Computed values

Compound, Space group, Case, Functional, Remark, Result
Sr2Zr2Sb2OF2, #139, "(100) surface, 4.3 Å thick film", PBEsol, -, surface energy 0.93 J/m2
delta-Al3Ni2, #164, "(11-20) surface, 8.0 Å thick film", HSE06, doubtful: it includes the strain energy of another functional's geometry, surface energy 1.87 J/m2
Na2Nb2Se3S, #156, "H_{i}⁰, simulation box of 32 atoms", r²SCAN+rVV10, -, calculated widest gap near the Fermi level 0.511 eV; calculated gap between filled and empty levels 0.000 eV
GaGe2Sb, #122, "(110) surface, 8.4 Å thick film", r2SCAN, -, mean distance to the nearest neighbour 2.510 Å; distance between the film's outermost nuclei 7.142 Å; shortest distance between two atoms 2.431 Å
GdPdAl, #189, "(10-10) surface, 12.4 Å thick film", r2SCAN, -, net moment 2.49 μB/atom
Au7Ag5, #12, "Pb_{Ag} (next to 5 Ag and 7 Au), 1-in-15 replacement", LDA, -, density of states within about 0.4 eV of the Fermi level 0.272 states/eV per atom
Ti4AuC2As, P-6m2, "Ag substituting for Au, 1 in 4", r2SCAN, -, lattice constant a 3.127 Å; lattice constant c 12.85 Å; mean distance from the doped site to its 12 nearest neighbours 3.004 Å; change in volume per atom 0.168 %
InAl4P3Sb2, #160, -, r2SCAN, -, energy of formation -0.43 eV/atom
RbAuC2, #123, "Na_{Rb}, 1-in-8 replacement", r2SCAN, -, lattice constant a 4.415 Å; lattice constant c 5.187 Å; mean distance from the doped site to its 8 nearest neighbours 2.956 Å; change in volume per atom -3.511 %
CuAl5, Pmmm, "(110) surface, 9.0 Å film", HSE06, -, calculated band gap 0.00 eV
NbWCrN3, #8, "v_{W}⁰, simulation box of 24 atoms", HSE06, -, density of states within about 0.4 eV of the Fermi level 0.145 states/eV per atom; net spin moment of the cell 0.004 μB; largest spin moment on one atom 2.510 μB
RuPt12Pd3, #123, "C_{i}⁰, relative to the pure elements, supercell of 32 atoms", r²SCAN+D3(BJ)-ATM, doubtful, defect formation energy 1.82 eV
NiCo2Ge2, P-6m2, "(11-20) surface, 5.8 Å film", r²SCAN+rVV10, not the ground state, surface energy 1.74 J/m2
Ac4CoCl5, #12, "v_{Cl}⁰ (6-fold site), relative to the pure elements, supercell of 30 atoms", MACE-MPA-0 (machine-learned potential), -, defect formation energy 4.00 eV
W5RuIr4, #123, "(101) surface, 10.9 Å thick film", HSE06, -, density of states within about 0.2 eV of the Fermi level 0.569 states/eV per atom
Co2PtNi2, #139, "(110) surface, 3.6 Å thick film", HSE06, "doubtful: the cells may be in different spin or electronic states, so their differences needn't come from the stated change", net moment 1.29 μB/atom